{"formula": "amorphous In-Ga oxide (In:Ga = 3:1)", "case": "O atom (bonded to 2 In and 2 Ga; 3.53 Å from the defect) at interstitial H (charge -1; as a hydroxyl; nearest metals In at 2.4 Å, In at 2.5 Å, In at 2.6 Å, Ga at 2.9 Å and In at 2.9 Å)", "xc": "r²SCAN", "remark": "such values missed their lab check; a learned potential made the glass; it may ionize in a larger cell; metals trap two of the electrons, and in HSE06 such forms are almost never as stable as charge +1", "nuclear quadrupole coupling constant C_Q of ¹⁷O [MHz]": -3.58, "quadrupole asymmetry parameter η": 0.39}
{"formula": "amorphous 3:1:2 indium-gallium-zinc oxide", "case": "O atom (bonded to 1 In and 3 Zn; 3.71 Å from the defect) at an O vacancy (charge 0; the missing O was bonded to 2 In and 1 Ga; nearest metals Ga at 1.5 Å, In at 1.8 Å, In at 2.5 Å, Ga at 3.4 Å and Zn at 3.5 Å)", "xc": "r²SCAN", "remark": "not checked against measurements; a learned potential made the glass; with the core hole its sign may differ", "initial-state O 1s core-level shift (CLS) from the mean O binding energy in the defect-free film [eV]": 0.07, "O 1s binding energy shift without final-state effects, relative to the same atom in the absence of the defect [eV]": -0.08}
{"formula": "initially unpassivated InP(110) with hydrogen adsorbed to an areal density of 5.4 atoms/nm²", "case": "cell area 1.47 nm²", "xc": "r2SCAN+rVV10", "initial-state mean Bader charge of the surface indium atoms that go on to bond 1 added H [e]": 0.87, "Q_Bader (mean, after modification) of surface In bonded to 1 added H [e]": 1.00, "avg. In-P back bond length, surface before modification, intact bonds, surface In with 1 added H [angstrom]": 2.512, "mean In–P back-bond length after modification, intact back bonds of surface In bonded to 1 added H [angstrom]": 2.565}
{"formula": "Ga1 In1 O4 Zn1", "sg": "P2/m", "case": "S(O) defect, Ga and Zn ordered in rows, charge +3, spin 1/2, on the O site with 3 In and 1 Zn at a mean 2.12 Å, about C1 symmetry, nucleus: S with 1 O at 1.63 Å, 1 Zn at 2.37 Å and 1 In at 2.49 Å, part of the defect and with the most spin", "xc": "r2SCAN on HSE06 geometries", "remark": "this charge is never the stable one; the isotropic part lacks core polarization", "isotropic hyperfine parameter a for ³³S [MHz]": 94.6, "³³S axial hyperfine coupling constant b (where A∥ = a + 2b) [MHz]": 51.8}
{"formula": "Fe", "sg": "Im-3m", "case": "(110) cleavage through a layer of substitutional Ge on Fe sites, 1 Ge per 4 primitive in-plane unit cells (planar density 4.55 × 10¹⁴ cm⁻²), electrically neutral cell, fracture plane between layers initially 1.97 Å apart", "xc": "r2SCAN+rVV10 on rescaled PBEsol geometries", "remark": "the same calculation in PBEsol missed its lab check", "segregation energy per Ge atom from the bulk to the relaxed fracture surface (negative for an embrittler) [eV]": -0.98, "change in relaxed work of separation ΔW_sep/W_sep,0 relative to the pure crystal [%]": -11.8}
{"formula": "Ti substituting for Ni at the (101) twin boundary in MnP-type NiSi", "case": "substituting for Ni 1.0 Å from the boundary plane, one solute atom per 1.01 nm²", "xc": "r²SCAN", "remark": "not checked against measurements", "ΔE_seg from a substitutional site in bulk NiSi (negative = attractive) [eV]": -1.22}
{"formula": "Al3Sc", "sg": "Pm-3m", "case": "Pd on Al's site", "xc": "RPBE + defect scattering theory", "remark": "not checked against measurements", "dρ_0/dc (c → 0) [μΩ cm per at.%]": 10.7}
{"formula": "Ru", "sg": "P6_3/mmc", "case": "carbon interstitial at a coherent twin boundary (CTB) lying on (10-11)", "xc": "PBEsol on r2SCAN geometries", "remark": "not checked against measurements", "segregation energy for the most stable site in the planar fault, with negative values meaning binding [eV]": -0.420}